* monoclinic In3AlB2N6 (Cm), at 2.5 GPa: DFT (PBEsol) volume 11 Å³/atom
* orthorhombic ThVB4 (Cmmm): DFT (PBEsol) formation energy -0.7 eV/atom
* LiOsO3 (R-3c), -1.5% biaxial strain in the (0001) plane: r2SCAN meta-GGA volume 10 Å³/atom
* cubic cesium lead bromide (Pm-3m), +1.2% uniaxial strain parallel to [110]: HSE06@PBE calculated smallest direct gap 2.358 eV